Calculated properties

r2SCAN+rVV10 predicts that W(110) with adsorbed AsH3 and no other surface species or termination layer (intact molecule, surface coverage 0.88 nm^-2) (remark: this method missed its lab check; at best metastable, as a reacted form is lower in r2SCAN+rVV10) has an adsorption energy (negative if bound) of -1.26 eV.
r2SCAN+rVV10 predicts that atomic Cl adsorbed on hydroxylated α-Al2O3(0001), with 5.1 terminal OH and 5.1 bridging OH per nm² (coverage of 0.73 × 10¹⁴ cm⁻²) (remark: not checked against measurements) has an adsorption energy (negative if bound) of -1.02 eV and an adsorption energy (against half a free Cl2 molecule) of 0.29 eV.
ωB97M-V//r2SCAN+rVV10 gives GaEt3 adsorbed on bare amorphous InGaZnO4 (intact molecule, surface coverage 0.86 nm^-2) (remark: not checked against measurements; partly dissociated, with a bond stretched by over 18%; one small patch, and a learned potential made the glass; at best metastable, as a reacted form is lower in r2SCAN+rVV10) an adsorption energy (negative if bound) of -2.05 eV.
r2SCAN+rVV10 gives atomic O adsorbed on amorphous Si3N4 with 4.3 NH2 and 4.3 NH per nm² (coverage of 0.86 × 10¹⁴ cm⁻²) (remark: not checked against measurements; one small patch, and a learned potential made the glass; the surface is metastable, as it has a lower form; a bond of the surface opens) an adsorption energy (negative if bound) of -3.48 eV and an adsorption energy (against half a free O2 molecule) of -0.65 eV.